Simulation summary

We ran MS-PBEl on orthorhombic UTcC₂(001) (No. 62) (5.5 Å film) (remark: doubtful: it includes the strain energy of another functional's geometry) and found that its surface energy is 2.7 J/m2.
We ran HSE06 hybrid DFT on monoclinic BaWN₃(010) (No. 12) (7.7 Å film) and found that its surface energy is 0.7 J/m2.
We ran optB88-vdW on rhombohedral Sr₂PtAl(112̄0) (No. 160) (10.8 Å film) (remark: doubtful: it includes the strain energy of another functional's geometry) and found that its surface energy is 0.7 J/m2.
When the (100) surface of Nb2TiVO8 (Cmmm) (9.9 Å film) is calculated with CHGNet 0.3.0 (machine-learned potential), the surface energy is 0.7 J/m2.
When tetragonal Zr₃Al₂(100) (No. 136) (3.8 Å film) is calculated with PET-OMat-S (machine-learned potential), the surface energy is 1.8 J/m2.
We ran BEEF-vdW on orthorhombic EuH₂(001) (No. 62) (10.4 Å film) (remark: doubtful: it includes the strain energy of another functional's geometry) and found that its surface energy is 0.7 J/m2.
We ran r2SCAN+SOC on orthorhombic AuSnBi₂(100) (No. 59) (5.9 Å film) (remark: doubtful: it includes the strain energy of another functional's geometry) and found that its surface energy is 0.4 J/m2.
We ran DFT (PBEsol) on monoclinic Hg₂As₃Br(110) (No. 15) (12.1 Å film) and found that its surface energy is 0.3 J/m2.
We ran DFT (PBEsol) on orthorhombic CsGaH₄(100) (No. 62) (14.8 Å film) (remark: doubtful: the cells may differ in a second way, such as a distortion that only some of them made, so their differences needn't come from the stated change) and found that its surface energy is 0.1 J/m2.
When trigonal Ca₂MgAg₃(101̄0) (No. 164) (13.0 Å film) is calculated with BEEF-vdW (remark: doubtful: it includes the strain energy of another functional's geometry), the surface energy is 0.7 J/m2.
We ran DFT (PBEsol) on tetragonal Au₅Cu₄Ge(110) (No. 123) (8.8 Å film) and found that its surface energy is 1.1 J/m2.
When rhombohedral Hf₃N₂(101̄1) (No. 167) (6.8 Å film) is calculated with r2SCAN meta-GGA, the surface energy is 2.5 J/m2.